{"compound": "SnGeSb4Te8", "space_group": "Cm", "system": "sheet, 1 layer", "method": "HSE06@PBE", "theoretical E_gap [eV]": 0.42}